Computed values

MS-B86bl run on LaAg4Al2 (space group I4/mmm), (100) surface, 3.5 Å film (remark: doubtful) finished: N(E) within ~0.2 eV of E_F = 0.558 states/eV per atom
DFT (PBEsol) run on Bi2Ir(110) (space group C2/m), 7.8 Å film finished: N(E) within ~0.2 eV of E_F = 0.583 states/eV per atom
r2SCAN meta-GGA run on PdMoV2(110) (space group P4/mmm), 6.5 Å film finished: N(E) within ~0.2 eV of E_F = 0.945 states/eV per atom
HSE06 hybrid DFT run on ScW (space group P4/nmm), (001) surface, 7.5 Å film finished: N(E) within ~0.2 eV of E_F = 0.620 states/eV per atom
DFT (PBEsol) run on NiPtW(100) (space group I4mm), 4.1 Å film finished: N(E) within ~0.2 eV of E_F = 1.266 states/eV per atom
mTASK run on Ga2HfY2, (100) slab, about 14 Å thick (on the ordered crystal's own axes), with Pb for the outermost Ga finished: N(E) within ~0.2 eV of E_F = 0.756 states/eV per atom
SG4 run on CoY3Te (space group P2_1/m) finished: N(E) within ~0.2 eV of E_F = 0.762 states/eV per atom
r2SCAN+D3(BJ)-ATM+SOC run on GaCu2BaS4(100) (space group I-42m), 9.5 Å film (remark: doubtful: the cell's symmetry or starting geometry may have kept it from a lower structure) finished: N(E) within ~0.2 eV of E_F = 0.641 states/eV per atom
HSE06 hybrid DFT run on In3Au2PtY3(10-10) (space group P-62m), 19.9 Å film (remark: doubtful) finished: N(E) within ~0.2 eV of E_F = 0.455 states/eV per atom
optB88-vdW run on Ni2PtCo (space group I4/mmm) finished: N(E) within ~0.2 eV of E_F = 1.307 states/eV per atom, mean Fermi velocity ⟨v_F⟩ = 2.698 10⁵ m/s, spin polarisation of the electronic states near the Fermi level = -67.63 %, largest single-site spin moment (m_max) = 1.715 Bohr magnetons
TM run on ZrYN2 (space group P4/mmm) finished: N(E) within ~0.2 eV of E_F = 0.233 states/eV per atom, mean Fermi velocity ⟨v_F⟩ = 8.638 10⁵ m/s
HSE06 hybrid DFT run on Sn4Ir, (100) slab, about 13 Å thick (remark: doubtful) finished: N(E) within ~0.2 eV of E_F = 0.420 states/eV per atom
optB86b-vdW run on WNbGe4(100) (space group C2/m), 12.5 Å film finished: N(E) within ~0.2 eV of E_F = 0.586 states/eV per atom
rev-vdW-DF2 run on AlY(001) (space group Cmcm), 6.6 Å film finished: N(E) within ~0.2 eV of E_F = 0.689 states/eV per atom
SG4 run on Al3ZnSc2(10-10) (space group P6_3/mmc), 13.8 Å film finished: N(E) within ~0.2 eV of E_F = 0.801 states/eV per atom
HSE03+SOC run on TaRb2F2Br4 (space group C2/m) finished: N(E) within ~0.2 eV of E_F = 0.483 states/eV per atom
HISS run on Ni3Rh2, (0001) slab, about 10 Å thick ({111} on the underlying cubic axes), with Pt for the outermost Ni finished: N(E) within ~0.2 eV of E_F = 0.525 states/eV per atom
HSE06 hybrid DFT run on IrV2Ti (space group Ama2) finished: N(E) within ~0.2 eV of E_F = 0.555 states/eV per atom
r2SCAN+SOC run on WNb4Si3(101) (space group I4/mcm), 11.2 Å film finished: N(E) within ~0.2 eV of E_F = 0.482 states/eV per atom
DFT-LDA run on CuTi6Te2, (10-10) slab, about 12 Å thick (on the ordered crystal's own axes), with V for the outermost Ti finished: N(E) within ~0.2 eV of E_F = 0.930 states/eV per atom, spin polarisation of the electronic states near the Fermi level = 2.39 %, largest single-site spin moment (m_max) = 1.909 Bohr magnetons
r2SCAN+SOC run on V2WSi2 (space group P4/mbm), (100) surface, 16.1 Å film finished: N(E) within ~0.2 eV of E_F = 0.690 states/eV per atom
DFT (PBEsol) run on PtRh2Sc3(110) (space group P4/mmm), 9.1 Å film (remark: doubtful) finished: N(E) within ~0.2 eV of E_F = 0.535 states/eV per atom
r2SCAN meta-GGA run on Zn2LaAs2(11-20) (space group P-3m1), 8.5 Å film finished: N(E) within ~0.2 eV of E_F = 0.531 states/eV per atom
GAM run on Ga6Ni2Co (space group P-3m1) finished: N(E) within ~0.2 eV of E_F = 0.499 states/eV per atom
HSE06 hybrid DFT run on Fe8Pt (space group I4/mmm), (100) surface, 12.8 Å film finished: N(E) within ~0.2 eV of E_F = 0.341 states/eV per atom, spin polarisation of the electronic states near the Fermi level = -39.73 %, largest single-site spin moment (m_max) = 3.336 Bohr magnetons
optB86b-vdW run on InPt2Pu2 (space group P4/mbm) (remark: not the ground state) finished: N(E) within ~0.2 eV of E_F = 3.088 states/eV per atom, spin polarisation of the electronic states near the Fermi level = 80.79 %, largest single-site spin moment (m_max) = 5.004 Bohr magnetons
DFT (PBEsol) run on NiCuSb2 (space group P-3m1), (10-10) surface, 10.5 Å film finished: N(E) within ~0.2 eV of E_F = 0.458 states/eV per atom
HSEsol run on Co2Y3, (0001) slab, about 12 Å thick, with La for the outermost Y finished: N(E) within ~0.2 eV of E_F = 0.480 states/eV per atom
r2SCAN meta-GGA run on NiCuAl2 (space group P4/mmm), (110) surface, 8.2 Å film finished: N(E) within ~0.2 eV of E_F = 0.356 states/eV per atom
DFT (PBEsol) run on Pt2NbMg(110) (space group P4/mmm), 6.1 Å film finished: N(E) within ~0.2 eV of E_F = 0.543 states/eV per atom
DFT (PBEsol) run on CuO2Br(11-20) (space group R-3m), 7.9 Å film finished: N(E) within ~0.2 eV of E_F = 0.748 states/eV per atom, spin polarisation of the electronic states near the Fermi level = -4.99 %, largest single-site spin moment (m_max) = 0.299 Bohr magnetons
r2SCAN+D3(BJ)-ATM run on AuCuZn2 (space group Pmmn), (100) surface, 8.8 Å film (remark: doubtful) finished: N(E) within ~0.2 eV of E_F = 0.375 states/eV per atom